Computed values

[ωB97M-V/C-PCM//B3LYP-D4] Si–O bond-breaking step in the wet etching of SiO2 (modeled by the Si(OSiH3)2(OH)-OH cluster) by aqueous HO2⁻ with retention of the etchant's O–O bond, plus 3 explicit H2O, etchant conc. 1 M, proceeding associatively (remark: this method missed its lab check): overall free-energy barrier ΔG‡ (25 °C, largest climb from the reactants or any earlier minimum) = 69.2 kJ/mol, log10 k (Eyring, per bond, k in s⁻¹, 25 °C, 1 M etchant) = 0.7
[ωB97M-V/C-PCM//B3LYP-D4] NH2O⁻-induced splitting of Si(OSiH3)2(OH)-OSiH3 (SiO2 model cluster) at its Si–O bond under aqueous conditions, explicit solvation by 3 further H2O, 1 mol dm⁻³ etchant, associative mechanism as an alternative to the lowest route found (remark: this method missed its lab check): overall free-energy barrier ΔG‡ (25 °C, largest climb from the reactants or any earlier minimum) = 89.1 kJ/mol
[PBE0-D3(BJ)/SMD//B3LYP-D4] the aqueous oxidation of the Si-Ge bond of SiH2(OH)-GeH3 (a cluster model of SiGe) by ClO⁻, 3 further explicit waters, etchant at 1 mol/L, an alternative to the lowest path found, multistep oxidation (remark: this method missed its lab check; only the oxidant's O transfer was searched, and its Cl transfer may be much faster; ωB97M-V's barriers for Ge and SiGe are far above those from measured etch rates): overall free-energy barrier ΔG‡ (25 °C, largest climb from the reactants or any earlier minimum) = 39.3 kJ/mol
[r2SCAN-D4/SMD//B3LYP-D4] the aqueous cleavage of the Si-Si bond of SiH(SiH3)2-SiH3 (a cluster model of silicon) by OH⁻, no further explicit waters, etchant at 1 mol/L, associative path (remark: this method missed its lab check; with so few waters the barrier may be far off): overall free-energy barrier ΔG‡ (25 °C, largest climb from the reactants or any earlier minimum) = 28.2 kJ/mol, log10 k (Eyring, per bond, k in s⁻¹, 25 °C, 1 M etchant) = 7.9
[ωB97M-V/C-PCM//B3LYP-D4] rupture of the silicon–oxygen bond of the low-k organosilicate model compound Si(CH3)2(OH)-OSi(OH)3 by the H2F3⁻ anion in an aqueous medium, plus 3 explicit H2O, etchant conc. 1 M, proceeding associatively (remark: this method missed its lab check): overall free-energy barrier ΔG‡ (25 °C, largest climb from the reactants or any earlier minimum) = 68.4 kJ/mol, log10 k (Eyring, per bond, k in s⁻¹, 25 °C, 1 M etchant) = 0.8
[ωB97M-V/C-PCM//B3LYP-D4] GeH(GeH3)(OH)-H + H2O2 reaction (Ge–H oxidation, aqueous, Ge cluster model), 3 additional explicit water molecules, 1 M etchant, stepwise oxidation (remark: this method missed its lab check; ωB97M-V's barriers for Ge and SiGe are far above those from measured etch rates): overall free-energy barrier ΔG‡ (25 °C, largest climb from the reactants or any earlier minimum) = 160.7 kJ/mol, log10 k (Eyring, per bond, k in s⁻¹, 25 °C, 1 M etchant) = -15.4
[PBE0-D3(BJ)/SMD//B3LYP-D4] aqueous oxidation of the Si-H bond of Si-H at a corner of a ten-atom cage cut from silicon and capped with H, as on a (111) face (a cluster model of silicon) by peracetic acid, with 3 more explicit water molecules and 1 mol dm⁻³ etchant, oxidation in more than one step, not the most favourable route found (remark: this method missed its lab check): overall free-energy barrier ΔG‡ (25 °C, largest climb from the reactants or any earlier minimum) = 123.1 kJ/mol
[PBE0-D3(BJ)/SMD//B3LYP-D4] water-induced Ge–O bond scission in aqueous Ge(OH)3-OGe(OH)3 (a molecular model of GeO2), 1 extra explicit H2O, pure water, associative mechanism (remark: this method missed its lab check): overall free-energy barrier ΔG‡ (25 °C, largest climb from the reactants or any earlier minimum) = 68.4 kJ/mol, common logarithm of the transition-state theory (TST) rate per bond per second in pure water at 25 °C = 0.8
[r2SCAN-D4/SMD//B3LYP-D4] hydrolysis of Si(CH2Cl)(CH3)2-OSiH3 at the Si-O bond by H2O with H3PO4 as helper, in water (cluster model of a silylated oxide or low-k film), reactants plus 3 explicit H2O, etchant conc. 1 M, direct non-adduct route (remark: this method missed its lab check): overall free-energy barrier ΔG‡ (25 °C, largest climb from the reactants or any earlier minimum) = 102.7 kJ/mol, log10 k (Eyring, per bond, k in s⁻¹, 25 °C, 1 M etchant) = -5.2
[DLPNO-CCSD(T)/CBS//B3LYP-D4 plus ωB97M-V/SMD solvation] HF-induced splitting of SiF3-OSi(OH)3 (SiO2 model cluster) at its Si–O bond under aqueous conditions, explicit solvation by 2 further H2O, 1 mol dm⁻³ etchant, associative mechanism as an alternative to the lowest route found (remark: this method missed its lab check): overall free-energy barrier ΔG‡ (25 °C, largest climb from the reactants or any earlier minimum) = 53.5 kJ/mol
[DLPNO-CCSD(T)/CBS//B3LYP-D4 plus ωB97M-V/SMD solvation] the aqueous cleavage of the Si-Si bond of SiH(OH)2-SiH3 (a cluster model of silicon) by F⁻ with NH4⁺, 3 further explicit waters, etchant at 1 mol/L, its parts already together, an alternative to the lowest path found, associative path (remark: this method missed its lab check): overall free-energy barrier ΔG‡ (25 °C, largest climb from the reactants or any earlier minimum) = 57.3 kJ/mol
[ωB97M-V/SMD//B3LYP-D4] Si-C bond breaking by HF in the water-solvated Si(OH)3-CH3 cluster model of a low-permittivity organosilicate, 4 further explicit waters, etchant at 1 mol/L, a second alternative to the lowest path found, dissociative path (remark: this method missed its lab check; rough, as a constrained structure stands in for a saddle): overall free-energy barrier ΔG‡ (25 °C, largest climb from the reactants or any earlier minimum) = 184.3 kJ/mol
[r2SCAN-D4/SMD//B3LYP-D4] Si-O bond breaking by H3PO4(aq) plus H3O⁺(aq) in SiO2 modeled as a Si(OSiH3)(OH)F-OSiH3 cluster, associative route in 1 M pre-associated etchant with 3 extra explicit solvent waters (remark: this method missed its lab check): overall free-energy barrier ΔG‡ (25 °C, largest climb from the reactants or any earlier minimum) = 67.0 kJ/mol, log10 of the per-bond transition state theory rate in s⁻¹ at 25 °C with 1 M preformed etchant complex = 1.0
[PBE0-D3(BJ)/SMD//B3LYP-D4] Ti–N bond-breaking step in wet etching of surface-oxidized titanium nitride by aqueous HF with H3O⁺ (TiF3-NHTi(OH)3 cluster), extra explicit H2O: 3, etchant: 1 M and pre-associated, path: alternative to the lowest found, first step: metal binds the incoming group (remark: this method missed its lab check; the metal has fewer neighbors than in many solids, so may react far more easily than its film; the metal may hold too few waters; ωB97M-V's barriers on metals are below measured ones; forms with a further bridge, which can be much lower, were left out): overall free-energy barrier ΔG‡ (25 °C, largest climb from the reactants or any earlier minimum) = 37.9 kJ/mol
[ωB97M-V/SMD//B3LYP-D4] aqueous cleavage of the Si-B bond of Si(OH)3-BH3⁻ (a cluster model of boron-doped silicon) by F⁻, dissociative reaction path, 1 M etchant, 3 added explicit waters (remark: this method missed its lab check; continuum solvation is poor at so high a charge): overall free-energy barrier ΔG‡ (25 °C, largest climb from the reactants or any earlier minimum) = 153.5 kJ/mol, log10 k (Eyring, per bond, k in s⁻¹, 25 °C, 1 M etchant) = -14.1, base-10 logarithm of the second-order rate constant per bond in L/(mol·s) from the Eyring equation at 25 °C and infinite dilution = -14.1
[ωB97M-V/SMD//B3LYP-D4] breaking of the silicon-silicon bond in SiF3-SiH2OH (a molecular model of silicon) by the OH⁻ ion in water, plus 3 explicit H2O, etchant conc. 1 M, proceeding associatively (remark: this method missed its lab check): overall free-energy barrier ΔG‡ (25 °C, largest climb from the reactants or any earlier minimum) = 94.7 kJ/mol, log10 k (Eyring, per bond, k in s⁻¹, 25 °C, 1 M etchant) = -3.8